DFT results

Task: estimate the B2GP-PLYP-D3(BJ)//ωB97X-D3(BJ) result for gaseous MoS2⁻ (quartet, anion of: molybdenum disulfide) (remark: the doublet is spin-contaminated, so the true gap may differ much).
Answer: electronic energy difference E(doublet) − E(quartet) 0.50 eV

Task: estimate the HSE06 ΔSCF on r²SCAN geometries result for a vacant nitrogen site (VN) in AlN (charge +3, atom: N with 5 Al at 1.93 to 2.20 Å, 4.8 Å from the defect) (remark: such values missed their lab check).
Answer: ΔEB(N 1s) relative to the perfect crystal 1.76 eV

Task: estimate the DFT-PBEsol result for rutile TiO2 with 1 Ti replaced by Si in a supercell of 8 formula units ((110) film clamped to the lattice of IrO2, space group Cm, the ideal rutile cell's axes a ≤ b, single domain at 0 K and fixed strain) (remark: the same calculation in r2SCAN+rVV10 missed its lab check; for one orientation of the dopants; the cell is polar, so this may be a frozen ferroelectric's response; undoped rutile TiO2 comes out much too soft).
Answer: relative permittivity normal to the film between −1 and +1 MV/cm 60.9, out-of-plane ΔP at 1 MV/cm (stiffer polarity) 5.29 μC/cm² and ESD (1 MV/cm, field normal to film, stiffer sense) 2.62 J/cm³

Task: estimate the RPBE//r²SCAN+rVV10 result for the reaction O-Zr(C5H5)(NMe2)2* + O3 → O-Zr(C5H5)(NMe2)(NMeCH2-OOOH)* (oxidant's insertion; following O-H* + ZrCp(NMe2)3 → O-Zr(C5H5)(NMe2)2* + HNMe2; the grafted Zr is bonded to one O of the surface) on α-cristobalite SiO2(101) with 4.9 single silanols per nm² (1.63 nm² cell) (remark: not checked against measurements; a lower path may exist; an electron probably moves on adsorption; one determinant describes ozone poorly; the surface has already gained unpaired spins).
Answer: forward reaction barrier from the adsorbed state 0.46 eV

Q: What does r²SCAN ΔSCF give for an In atom (with a share of the trapped electrons; neighbours O at 2.15, 2.17 and 2.18 Å; H at 2.43 Å; nearest metal Ga at 2.68 Å; 1.63 Å from the defect) at an O vacancy holding one H (charge -1; as H on metal; the missing O was bonded to 1 In and 2 Ga; nearest metals In at 1.6 Å, Ga at 1.7 Å, Ga at 2.0 Å, Zn at 3.4 Å and In at 3.8 Å) in amorphous In-Ga-Zn-O (In:Ga:Zn = 1:2:1) (remark: not checked against measurements; a learned potential made the glass; metals trap two of the electrons, and in HSE06 such forms are almost never as stable as charge +1; without the cell's charged background, about 0.2 eV higher per unit of positive charge)?
A: The core-electron binding energy shift ΔCEBE of In 3d from the In mean in the defect-free film is -0.45 eV.

Task: estimate the HISS result for one added water molecule (whole or as two hydroxyls) in amorphous InGaZnO4 of low density (4.75 g/cm³) (at a site beside a void where it rests at charge 0 as two hydroxyls, with O bonded to Zn at 2.00 Å, In at 2.30 Å, In at 2.51 Å, and O bonded to Zn at 2.01 Å, In at 2.19 Å) (remark: a learned potential made the glass; not checked against measurements, and a related check on crystals missed; one site in one model).
Answer: ΔE(molecule → 2 OH) -0.11 eV

Task: estimate the rev-vdW-DF2 result for the ethylbenzene/Ru(0001) adlayer system (1.59 nm² cell, PhEt: ethylbenzene) (remark: not checked against measurements).
Answer: average adsorption energy per adsorbate at a coverage of 0.6 nm⁻² (negative if bound) -2.64 eV, average adsorption energy per adsorbate at a coverage of 1.3 nm⁻² (negative if bound) -2.50 eV, average adsorption energy per adsorbate at a coverage of 1.9 nm⁻² (negative if bound) -2.37 eV and average adsorption energy per adsorbate at a coverage of 2.5 nm⁻² (negative if bound) -2.10 eV

Q: What does HISS give for fluorine substituting for oxygen in amorphous indium gallium oxide with In:Ga = 2:1 (at an O site originally bonded to Ga at 1.90 Å, In at 2.14 Å, In at 2.20 Å, In at 2.43 Å, Fermi level at the conduction band minimum, against ½F2 and ½O2) (remark: a learned potential made the glass; not checked against measurements; one site in one model)?
A: The formation energy in charge state +1 is -0.93 eV.